Simulation summary

Crystal  System  Method  Remark  Distance from Hf to its nearest bonded O neighbour [Å]  Distance from Hf to its farthest bonded O neighbor [Å]  Hf–O bond length to the adsorbate [Å]
surface-hydroxylated m-HfO₂(1̄11) (2.3 OH_t and 2.3 OH_br per nm²)  surface Hf atom (bonded to 6 O, and to O of the adsorbate; 1.8 Å below the adsorbate-free surface's top heavy atom) beside intact adsorbed tBuCOOH, coverage 0.76 per nm²  r2SCAN+rVV10  at best metastable, as a reacted form is lower  2.08  2.26  2.21